Computed values

Calculations on TaLuLaAsO8 (Cm) with revPBE (remark: doubtful: the cell and its end members may not have kept one structure) yield an energy of mixing from La2TaAsO8 and Lu2TaAsO8 in the Cm structure of 8.067 meV/atom.